1. BaSnF6 [R-3m], +2% uniaxial strain along [11-20]: DFT-PBEsol strain energy 1.072 meV atom⁻¹, axial stress under uniaxial loading (tensile positive) 1.117 GPa
2. GeInF5 [C2/c], on the lattice of GeBiF5: DFT-HSE06 theoretical bandgap 4.39 eV
3. K2O [P42/mnm]: WC (remark: doubtful) hole eff. mass (directional harmonic avg.) 3.828 m0
4. Y2Pt6B [Fm-3m]: HSEsol density of states within about 0.2 eV of the Fermi energy 0.604 states/eV per atom
5. Ag4Zn2InGa [Cmmm], -0.75% uniaxial strain along [001]: DFT-r2SCAN longest Zn–X distance (X = first-shell neighbor) 2.936 Å, average lateral strain 0.282 %
6. In3AsS2Se4 [Cm]: HSEsol theoretical minimum direct energy gap 1.137 eV
7. CoPd7 [I4/mmm]: DFT-HSE06 ΔE_f -0.20 eV atom⁻¹
8. MgRh5 [P-62m]: DFT-HSE06 theoretical bandgap 0.00 eV